Simulation summary

A surface Mo atom (bonded to H and 10 Mo, and to C and Al of the adsorbate; 0.2 Å above the adsorbate-free surface's top heavy atom) beside intact adsorbed AlMe2(OiPr) on bare Mo(110) (coverage 0.89 per nm²) was studied in PBEsol ΔSCF on r²SCAN+rVV10 geometries (remark: its lab check passed, but had no case like this; at best metastable, as a reacted form is lower), where its EB(Mo 3d5/2) (EF = 0, calibrated to one experimental line) equals 227.90 eV and its Mo 3d5/2 core-level shift with respect to the substrate line equals 0.00 eV.